Q: What does RPBE//r2SCAN+rVV10 give for the removal of one surface atom as SiCl(g) on Si(111), with one H on each top Si atom, after replacing 7.8 H per nm² by Cl (1.15 nm² cell) (remark: not checked against measurements; an upper bound)?
A: The removal energy (at the easiest site found, with any ligands taken from the surface) is 4.87 eV.

Q: What does RPBE//r2SCAN+rVV10 give for the removal of one surface atom as SiCl3(g) on Si0.5Ge0.5(100)(2×1) with one H on each dimer atom and 3.3 HCl per nm² adsorbed onto it (1.23 nm² surface cell) (remark: not checked against measurements; a rebuilt layer, which a real surface needn't reach; an upper bound; one random arrangement of the alloy)?
A: The removal energy (at the easiest site found, with any ligands taken from the surface) is 2.03 eV.